formula & space group & system & method & remark & result \\
\hline
ScIn2S4 & Imma & neutral Sc-on-In antisite (4-fold site), 28-atom cell & rMS-RPBEl & - & N(E) within ~0.4 eV of EF 0.377 states/eV per atom \\
monoclinic As3BiS6 & P21/m & 2D form, 1 ML & r2SCAN+D3(BJ) & - & formation energy -0.19 eV atom⁻¹ \\
InAl8 & I4/mmm & (001) surface, 4.0 Å film & LDA & - & calculated Eg 0.00 eV \\
monoclinic AuCuS3Se & P21/m & (001) surface, thickness t = 22.9 Å & PBEsol & - & surface energy σ 0.32 J/m² \\
monoclinic PtSeTe & P21/m & (001) surface, thickness t = 13.6 Å & LDA & doubtful: it includes the strain energy of another functional's geometry & surface energy σ 0.99 J/m² \\
tetragonal TiV & P4/nmm & - & TM & - & N(E) within ~0.2 eV of EF 1.623 states/eV per atom; mean carrier speed at the Fermi energy 2.813 10⁵ m/s \\
Ca3YAl8 & P3m1 & neutral Al-on-Ca antisite (next to 12 Al, 1 Ca and 3 Y), 36-atom cell & optB88-vdW & - & N(E) within ~0.4 eV of EF 0.539 states/eV per atom \\
Mg2Ir3Zn6 & C2/m & (100) surface, 8.6 Å film & r2SCAN+SOC & - & N(E) within ~0.2 eV of EF 0.460 states/eV per atom \\
tetragonal Mn3N2 (manganese(II) nitride) & P4/mmm & O substituting for N (O_N), 1 in every 16 substituted & PBEsol & - & N(E) within ~0.4 eV of EF 0.637 states/eV per atom; spin polarization near EF 1.91 %; net magnetic moment of the simulation cell (spin only) 0.325 μB; highest spin moment of any atom 2.632 μB \\
CuPtSb & Cmce & (010) surface, 12.0 Å film & PBEsol & - & N(E) within ~0.2 eV of EF 0.502 states/eV per atom \\
rhombohedral MgTe (magnesium telluride) & R-3m & 2D form, 3L & HSE06+D3 & - & IP 6.15 eV \\
Fe4Pt3Ni & P4/mmm & (110) surface, 7.5 Å film & r²SCAN & - & net spin moment 1.85 μB/atom \\
rhombohedral AgCl6Mo & R-3 & Ta substituting for Mo (Ta_Mo), 1 in every 4 substituted & PBEsol+SOC & - & N(E) within ~0.4 eV of EF 0.394 states/eV per atom; net magnetic moment of the simulation cell (spin only) 2.991 μB; highest spin moment of any atom 0.869 μB; maximum magnitude of the site-projected orbital moment 0.126 μB \\
rhombohedral ordered Cd0.8Hg0.2S0.4Se0.6 & R3m & - & Stillinger-Weber (force field) & - & C44 28.70 GPa; Hill-averaged Poisson ratio 0.263; longitudinal acoustic velocity (polycrystalline average) 4.068 km/s; vt (polycrystal) 2.307 km/s; elastic Debye temperature θD 255.8 K \\
orthorhombic Al2Ni2Si2TaTi & Pmm2 & - & PBEsol+DMFT & - & calculated Eg 0.00 eV \\
CaMgTi4O8 & Amm2 & - & HSE06 & doubtful & calculated Eg 0.81 eV \\
rhombohedral Mo3N4Zr3 & R32 & neutral native N interstitial (N_i), vs. pure elements, 40 atoms/cell & PBEsol & - & E_form -0.92 eV \\
tetragonal ordered Zr2Ge0.5Si0.5 & P4/mcc & (101) surface, thickness t = 6.2 Å & r2SCAN+SOC & - & N(E) within ~0.2 eV of EF 0.877 states/eV per atom \\
hexagonal CaHg2 & P6/mmm & neutral Hg-on-Ca antisite defect (Hg_Ca), mercury-rich, 36 atoms/cell & r2SCAN+SOC & doubtful: it includes the strain energy of another functional's geometry & E_form 0.22 eV \\
TiIr8 & I4/mmm & (110) surface, 17.2 Å film & PBEsol & - & work function Φ 5.37 eV \\
tetragonal Al4NiRh3 & P4/mmm & Co substituting for Rh (Co_Rh) (14-fold site), 1 in every 12 substituted & r2SCAN+rVV10 & - & N(E) within ~0.4 eV of EF 0.359 states/eV per atom \\
monoclinic Al2Ga2Mn3 & C2/m & (100) surface, thickness t = 8.1 Å & HISS & - & calculated Eg 0.00 eV \\
5H-CaAlSi & P-6m2 & Ge substituting for Si (site 3 of 3), 1 in 20 & HSE06 & - & substitution energy -0.25 eV \\
orthorhombic Mo13Ti3 & Amm2 & neutral Mo-site vacancy (V_Mo) (site 4 of 7), titanium-rich, 32 atoms/cell & HSE06 & doubtful: it includes the strain energy of another functional's geometry & E_form 4.24 eV \\
tetragonal Co4Sb2Sc & P42/mnm & (100) surface, thickness t = 3.6 Å & LDA & doubtful: it includes the strain energy of another functional's geometry & surface energy σ 1.75 J/m² \\
trigonal C2HfSc3Sn2 & P3m1 & neutral C-site vacancy (V_C) (next to 3 Hf and 3 Sc), vs. pure elements, 32 atoms/cell & HSE06 & doubtful: it includes the strain energy of another functional's geometry & E_form 3.01 eV \\
V8CdIr7 & I4mm & middle pair & r²SCAN & - & N(E) within ~0.4 eV of EF 0.893 states/eV per atom \\
monoclinic ordered Mg0.5Cd0.5In2O4 & C2/m & Pb substituting for In (Pb_In) (6-fold site), 1 in every 8 substituted & r2SCAN+SOC & doubtful: it includes the strain energy of another functional's geometry & substitution energy 2.94 eV \\
monoclinic Mg2Pb3S8Sn3 & Cm & - & PBEsol & - & formation energy -0.71 eV atom⁻¹ \\
AgAu3In & C2/c & - & HSE06 & - & calculated Eg 0.00 eV \\
L12 Ni3Pt & Pm-3m & Ga substituting for Pt (Ga_Pt), 1 in every 8 substituted & AM05 & - & N(E) within ~0.4 eV of EF 1.512 states/eV per atom; spin polarization near EF -50.81 %; net magnetic moment of the simulation cell (spin only) 17.13 μB; highest spin moment of any atom 0.655 μB \\
monoclinic Al2Au4Sr3 & C2/m & - & BEEF-vdW & - & N(E) within ~0.4 eV of EF 0.550 states/eV per atom \\